{"formula": "monoclinic HfO2", "sg": "P21/c", "case": "interstitial Mo, charge +2, spin 1, about Ci symmetry, nucleus: Hf with 7 O at 2.03 to 2.23 Å, 3.83 Å from the atom with the most spin, mean of 2 alike", "xc": "DD-PBE0 on HSE06 geometries", "remark": "hardly checked against measurements for such a metal; the ground state is unsure; the isotropic part lacks core polarization", "A_iso(¹⁷⁷Hf) [MHz]": 6.17, "¹⁷⁷Hf anisotropic hyperfine parameter b (A∥ = a + 2b) [MHz]": 0.39}